First-principles data

- Y2PdGe2 (P4/mbm), (100) surface, 10.1 Å film: HSE (remark: doubtful: it includes the strain energy of another functional's geometry) γ_surf 1.27 J/m2
- K4OBr2 (I4/mmm, #139): HSE06@PBE calculated energy band gap 2.51 eV